First-principles data

compound  symmetry  case  theory  remark  defect formation energy [eV]
Ca3MgIn12  #123  point defect He_i×, vs. pure elements, 32 atoms/cell  PBEsol  doubtful  1.82
InAlN2  P3m1  neutral Al-on-In antisite, 36-atom cell, from the pure elements  r2SCAN+D3(BJ)  doubtful: it includes the strain energy of another functional's geometry  -3.30
Hf3Zr2C3N2  P1  neutral Hf vacancy (site 3 of 3), 30-atom cell, from the pure elements  PET-OMat-S (machine-learned potential)  -  7.68
Ga4NAs3  #38  point defect V_As× (site 2 of 2), vs. pure elements, 32 atoms/cell  PET-OMat-S (machine-learned potential)  -  1.61
Au5Ag7  Pmm2  neutral Au interstitial, 36-atom cell, Ag-rich  PET-OMAD-S (machine-learned potential)  -  4.05
CoCu7  I4/mmm  neutral Cu vacancy (site 3 of 3), 32-atom cell, Cu-rich  PBEsol  -  1.46
MnCu2TeO6  #146  point defect Mn_Cu× (6-fold site), vs. pure elements, 40 atoms/cell  PBEsol  -  -3.24
MgIrP  #62  point defect P_Mg×, vs. pure elements, 24 atoms/cell  HSE06  doubtful: it includes the strain energy of another functional's geometry  2.48